{"compound": "Ba5Ga5Sn", "space_group": "P-6m2, hexagonal", "system": "+3.6% biaxial strain in the (0001) plane", "method": "r2SCAN+D3(BJ)", "N(E) within ~0.4 eV of EF [states/eV per atom]": 0.357, "mean biaxial stress (tension positive) [GPa]": 0.872}
{"compound": "HfTiNi2Cu2In2", "space_group": "I-4, tetragonal", "method": "BEEF-vdW", "N(E) within ~0.4 eV of EF [states/eV per atom]": 0.594}